r²SCAN+rVV10 run on amorphous HfO2 with 6.7 OH groups/nm², O atom (bonded to S; accepting an H bond from O) of intact adsorbed SO2, coverage 0.84 per nm² (remark: one small patch, and a learned potential made the glass) finished: bond length O-S = 1.47 Å, hydrogen-bond length from H to its acceptor (accepted from O) = 1.76 Å, height above the adsorbate-free surface's top heavy atom = -0.2 Å